Simulation summary

When the (100) facet of ZrBe (Pm-3m) is calculated with r²SCAN, the surface formation energy is 2.38 J m-2.
When the (101) facet of Fe8Ni (I4/mmm) is calculated with r²SCAN, the surface formation energy is 2.54 J m-2.
We ran PBEsol on the (0001) surface of Ta4Ni3 (P6/mmm) (no spin) and found that its surface formation energy is 2.45 J m-2.
We ran r2SCAN+rVV10 on the (101) facet of NaSb (P21/c) and found that its surface formation energy is 0.32 J m-2.
We ran r2SCAN+rVV10 on the (0001) facet of CrSiTe3 (R-3) and found that its surface formation energy is 0.15 J m-2.
We ran r2SCAN+rVV10 on the (001) facet of Bi4Se3S3 (Pmc21) and found that its surface formation energy is 0.29 J m-2.
We ran r²SCAN on the (01-11) facet of Lu2O2Se (P-3m1) and found that its surface formation energy is 0.74 J m-2.
We ran r2SCAN+rVV10 on the (121) facet of Cu2BeSnTe4 (I-4) (remark: may be polar) and found that its surface formation energy is 0.58 J m-2.